Computed values

When the reaction O-H* + VOCl3 → O-VOCl2* + HCl (first ligand exchange) on α-cristobalite SiO2(101) with 4.9 single silanols per nm² (1.63 nm² cell) is calculated with transition-state theory on rev-vdW-DF2//r²SCAN+rVV10 (remark: r2SCAN+rVV10 missed its lab check on barriers), the log10 of the rate of crossing the barrier in s⁻¹ (from the gas at 1 Torr, per free site, 100 °C) is -2.2, the log10 of the rate of crossing the barrier in s⁻¹ (from the gas at 1 Torr, per free site, 200 °C) is -1.7, the log10 of the rate of crossing the barrier in s⁻¹ (from the gas at 1 Torr, per free site, 300 °C) is -1.4, the log10 of the rate of crossing the barrier in s⁻¹ (from the gas at 1 Torr, per free site, 400 °C) is -1.2, the log10 of the rate constant of crossing the barrier in s⁻¹ (from the adsorbed state, 100 °C) is 5.9 and the log10 of the rate constant of crossing the barrier in s⁻¹ (from the adsorbed state, 200 °C) is 7.2.
We ran transition-state theory on HSE06-D3(BJ)//r²SCAN+rVV10 on the reaction H(g) + Cl* → HCl(g) (abstraction by a radical) at a surface Si atom on Cl-covered Si(001)-2×1, strained by +1.5% in its plane (2.44 nm² slab cell) (remark: r2SCAN+rVV10 missed its lab check on barriers) and found that its log10 of the rate of crossing the barrier in s⁻¹ (from the gas at 1 Torr, per free site, 400 °C) is 3.4, its log10 of the rate of crossing the barrier in s⁻¹ (from the gas at 1 Torr, per free site, 600 °C) is 4.0, its log10 of the rate of crossing the barrier in s⁻¹ (from the gas at 1 Torr, per free site, 800 °C) is 4.4 and its log10 of the rate of crossing the barrier in s⁻¹ (from the gas at 1 Torr, per free site, 1000 °C) is 4.7.